[PET-OMAD-S (machine-learned potential)] Ru2GeSi (0 0 1) surface (P21), slab thickness = 14.3 Å: γ_surf = 2.43 J/m²
[r2SCAN] AlInP2 (1 0 0) surface (P-4m2), slab thickness = 14.0 Å: γ_surf = 0.85 J/m²
[PBE] NiFeB2 (0 1 0) surface (Amm2), slab thickness = 5.8 Å: γ_surf = 2.85 J/m²
[PBE] Sc2Y2Si3 (11-20) surface (P-6m2), slab thickness = 7.1 Å (remark: doubtful: it includes the strain energy of another functional's geometry): γ_surf = 1.11 J/m²
[PBEsol] SnCs2Cl6 (1 1 1) surface (Fm-3m), slab thickness = 5.8 Å: γ_surf = 0.09 J/m²
[PBE] galena (PbS), (0 0 1) surface plane, slab thickness = 5.9 Å (remark: doubtful: it includes the strain energy of another functional's geometry): γ_surf = 0.16 J/m²
[PBEsol] WNbC2 (1 1 0) surface (P4/mmm), slab thickness = 4.4 Å: γ_surf = 1.57 J/m²
[PBE] half-Heusler NbRuSb (F-43m), (110) surface, 8.7 Å film: γ_surf = 1.78 J/m²